Calculated properties

- Au (Fm-3m), -1% biaxial strain in the (001) plane: LDA ρλ figure of merit for basal-plane transport 8.423 10⁻¹⁶ Ω m², (ρλ)_c 8.240 10⁻¹⁶ Ω m²
- Pt₂CuAl (P3m1): PBEsol bulk modulus K 205 GPa
- VGa₂ (P6/mmm): PBEsol ρλ figure of merit for basal-plane transport 16.45 10⁻¹⁶ Ω m², (ρλ)_c 9.106 10⁻¹⁶ Ω m²
- TaNbMo (I4mm), on the lattice of TaWMo: r2SCAN ρλ figure of merit for basal-plane transport 5.559 10⁻¹⁶ Ω m², (ρλ)_c 8.885 10⁻¹⁶ Ω m²
- delafossite LaCuO2 (R-3m): r2SCAN unit-cell parameter a 3.845 Å, lattice parameter c 16.95 Å, calculated density 5.383 g/cm³, mean distance to the closest neighbouring atom 1.964 Å; vs measured: a = 3.833, c = 17.092 Å (delafossite)
- B2 cesium chloride: PBEsol polycrystalline longitudinal elastic wave velocity vl 2.814 km/s, transverse elastic wave velocity in the polycrystal 1.613 km/s, θD from the mean sound velocity 165.5 K; vs measured: longitudinal speed of sound 2.809 km/s (CsCl type, 298 K, Hill average from single-crystal constants, ultrasonic pulse), transverse speed of sound 1.594 km/s (CsCl type, 286 K, Hill average from single-crystal constants, ultrasonic pulse), Debye temperature 175 K
- defect chalcopyrite HgAl₂Se₄: PBE theoretical band gap Eg 1.46 eV
- SrGaSiH (P3m1): r2SCAN+D3(BJ) CBM effective mass 0.28 m_e